Task: estimate the ωB97X-D3(BJ) result for gaseous Te(SiMe3)Cl⁻ (doublet, anion of: chloro(trimethylsilyl)tellurium).
Answer: r(Te-Si) 2.445 angstrom, r(Te-Cl) 2.930 angstrom and Cl-Te-Si bond angle 79 deg

Q: What does ωB97X-D3(BJ) give for gaseous Te(SiMe3)2 (name: bis(trimethylsilyl)tellurium)?
A: The Te–Si interatomic distance (central atom to ligand) is 2.478 angstrom and the angle Si-Te-Si is 99 deg.